DFT results

PBE gives AuBi2Ag (Cmmm, no. 65) (in the AgIn2Au lattice) a N(E) within ~0.2 eV of EF of 0.363 states/eV per atom and a Fermi-surface average of vF of 12.22 10⁵ m/s. PBEsol predicts that TiHfN2 (Pmmn, no. 59) ((001) in-plane biaxial strain of +1.5%, no out-of-plane cell relaxation) has a N(E) within ~0.2 eV of EF of 0.383 states/eV per atom. PBE predicts that SnNbSr2O6 (I4/m, no. 87) has a N(E) within ~0.2 eV of EF of 0.184 states/eV per atom. PBEsol gives Ru2TaTi (P4/mmm, no. 123) (under biaxial strain of -1% in the (110) plane) a N(E) within ~0.2 eV of EF of 0.773 states/eV per atom, a Fermi-surface average of vF of 3.382 10⁵ m/s, an E(ε) − E(0) of 3.759 meV atom⁻¹ and an average in-plane stress (tensile positive) of -3.604 GPa.